GGA-PBEsol predicts that a neutral vacancy on the cobalt sublattice (V_{Co}) in Sr2CoAuN [P4/mmm, no. 123] (pure-element reservoirs, 30-atom supercell) has a formation energy E_f of 2.1 eV. HSE predicts that a neutral vacancy on the vanadium sublattice (v_{V}) in VMo7 [R-3m, no. 166] (in the vanadium-rich limit, using a cell of 32 atoms) (remark: doubtful: it includes the strain energy of another functional's geometry) has a formation energy E_f of 4.4 eV. GGA-PBEsol predicts that a neutral boron antisite on the arsenic site (B_{As}) (site 3 of 3) in B5PAs3Sb [R3m, no. 160] (pure-element reservoirs, 40-atom supercell) (remark: doubtful) has a formation energy E_f of 2.2 eV. LDA predicts that a neutral vacancy on the platinum sublattice (v_{Pt}) in V6PtGa [Pm-3, no. 200] (pure-element reservoirs, 32-atom supercell) (remark: doubtful: it includes the strain energy of another functional's geometry) has a formation energy E_f of 5.6 eV. LDA gives a neutral aluminum antisite on the antimony site (Al_{Sb}) in ordered AlAs0.2Sb0.8 [I-4, no. 82] (pure-element reservoirs, 40-atom supercell) (remark: doubtful: it includes the strain energy of another functional's geometry) a formation energy E_f of 2.5 eV. GGA-PBEsol predicts that a neutral vacancy on the scandium sublattice (V_{Sc}) (13-fold site) in Sc3Rh2Ag [P4/mmm, no. 123] (pure-element reservoirs, 24-atom supercell) (remark: doubtful) has a formation energy E_f of 2.6 eV. PET-OMAD-S (machine-learned potential) predicts that a neutral hydrogen interstitial (H_{i}) in Nb3Pd [Pm-3n, no. 223] (in the niobium-rich limit, using a cell of 32 atoms) has a formation energy E_f of -0.1 eV. GGA-PBEsol predicts that a neutral Al-on-In antisite (site 2 of 2) in In6AlSb7 [R3] (42-atom cell, from the pure elements) has a formation energy E_f of 0.0 eV.